First-principles data

r2SCAN+rVV10 gives the reaction Si-H* + AlMeCl2 → Si-AlCl2* + CH4 (ligand exchange on a hydrogen-ended surface) on Si(100)-(2×1), with one H on each dimer atom (1.18 nm² cell) a length of the new Al-Si bond in the product of 2.41 Å.